DFT results

Q: What does HSE06 hybrid DFT give for the Ir5MoV4(101) surface in P4/mmm, #123 (film thickness 8.1 Å) (remark: doubtful: it includes the strain energy of another functional's geometry)?
A: The E_surf is 2.95 J/m2.

Q: What does DFT (PBEsol) give for AlCo3Rh3Ta in Amm2, #38?
A: The mean atomic volume is 12.7 Å³/atom.

Task: estimate the r2SCAN meta-GGA result for O-site F (FO) (6-fold site) in BiLi3O4 in P2/c, #13 (dopant: F, 4.17%).
Answer: calculated maximum bandgap in the neighbourhood of the Fermi energy 1.177 eV and calculated gap between the highest occupied and lowest unoccupied levels 0.396 eV

Q: What does r²SCAN+SOC give for Cu2SrAsSb in P4/nmm, #129 (remark: doubtful: it includes the strain energy of another functional's geometry)?
A: The E_form is -0.56 eV atom⁻¹.

Task: estimate the PBEsol+D3(BJ) result for Se-site As (AsSe) in Ag2BeGeSe4 in I-4, #82 (1 of 16 replaced).
Answer: total spin moment ms of the cell 0.928 Bohr magnetons and maximum site-projected spin moment 0.157 Bohr magnetons

Q: What does DFT (PBEsol) give for a neutral missing Si atom (Va_{Si}) (next to 3 Ge, 4 Mo, 2 Si and 1 V) in Mo3VGe5Si3 in Pm, #6 (vs. pure elements, 24 atoms/cell)?
A: The formation energy is 3.91 eV.

Q: What does HSEsol give for a two-dimensional structure of MnCa2I6 in P-31m, #162 (1L)?
A: The ionization potential (IP) is 7.06 eV.

Q: What does DFT (PBEsol) give for the Zn3Ni2Ti2(0001) surface in R-3m, #166 (film thickness 12.4 Å)?
A: The E_surf is 1.37 J/m2.

Q: What does vdW-DF-C09 give for Hf-site Nb (NbHf) in Hf2S in P63/mmc, #194 (1 of 16 replaced) (remark: doubtful: it includes the strain energy of another functional's geometry)?
A: The substitution energy E_sub is 0.93 eV.

Q: What does DFT (PBEsol) give for Cd substituting for In in AgZnIn in P3m1 (1 in 9) (remark: doubtful)?
A: The D(E) averaged from about 0.4 eV below to about 0.4 eV above EF is 0.302 states/eV per atom.

Task: estimate the optB88-vdW result for VSiTe in P4/nmm.
Answer: D(E) averaged from about 0.4 eV below to about 0.4 eV above EF 0.607 states/eV per atom

Q: What does r²SCAN+rVV10 give for the LiNbO3-type ReLiO3(11-20) surface (film thickness 7.6 Å)?
A: The WF is 4.48 eV.

Q: What does r2SCAN meta-GGA give for Al16Rh7Ti6 in Fm-3m, #225?
A: The D(E) averaged from about 0.4 eV below to about 0.4 eV above EF is 0.520 states/eV per atom.

Q: What does r2SCAN meta-GGA give for Si-site vanadium in CdI2-type SiS2 (1 of 9 replaced)?
A: The total spin moment ms of the cell is 1 Bohr magnetons and the maximum site-projected spin moment is 1.122 Bohr magnetons.

Task: estimate the MS1 result for the AlCu2BS4(100) surface in I-4, #82 (film thickness 7.6 Å) (remark: doubtful: it includes the strain energy of another functional's geometry).
Answer: E_surf 1.09 J/m2

Q: What does DFT (PBEsol) give for a neutral Mo-on-W antisite (MoW) (site 3 of 3) in MoW in Amm2, #38 (36 atoms/cell)?
A: The D(E) averaged from about 0.4 eV below to about 0.4 eV above EF is 0.596 states/eV per atom.

Q: What does v2-sregTM give for a neutral missing Sb atom (VSb) (8-fold site) in Mg4KSb3 in P4/mmm, #123 (32 atoms/cell)?
A: The calculated gap between the highest occupied and lowest unoccupied levels is 0.000 eV.

Q: What does DFT (PBEsol) give for SiO2 in Ibam, #72?
A: The E_form is -2.77 eV atom⁻¹.
As measured, SiO2 (α) has a formation enthalpy of -910.7 kJ/mol (single crystal, 298.15 K, calorimetry).

Q: What does DFT (PBEsol) give for the Ga2Fe3(10-11) surface in R-3m, #166 (film thickness 6.7 Å)?
A: The E_surf is 1.99 J/m2.

Task: estimate the HSE06 hybrid DFT result for Cu-site Bi (BiCu) in delafossite CuLaO2 (1 of 8 replaced) (remark: doubtful: the result may have an error that comes from the set-up or the analysis).
Answer: maximum site-projected spin moment 0.311 Bohr magnetons

Q: What does r2SCAN meta-GGA give for a neutral missing Ag atom (VAg) in Au2AgCsSe2 in C2/m, #12 (vs. pure elements, 36 atoms/cell)?
A: The formation energy is 1.02 eV.

Task: estimate the DFT (PBEsol) result for Si7C5 in Pm, #6.
Answer: D(E) averaged from about 0.4 eV below to about 0.4 eV above EF 0.166 states/eV per atom

Q: What does HSE06 hybrid DFT give for neutral O at an interstitial site (O_{i}) in CuI3 in P-1, #2 (32 atoms/cell)?
A: The D(E) averaged from about 0.4 eV below to about 0.4 eV above EF is 0.382 states/eV per atom.

Q: What does HSE06+D3 give for Hf2TeSH2Br2 in Pm?
A: The ρ_calc is 7.182 g/cm^3, the average nearest-neighbor distance ⟨dNN⟩ is 2.373 angstrom, the average distance between S and its 6 nearest neighbours is 2.582 angstrom and the average distance between Te and its 6 nearest neighbours is 2.858 angstrom.